With DFT (r2SCAN), we obtain for the (001) surface of Ti2NbCo3 (Imma) (5.9 Å film) a mean nearest-neighbour (NN) spacing of 2.519 Å, a slab thickness between the outermost nuclei of 4.239 Å and a separation of the closest pair of atoms of 2.408 Å.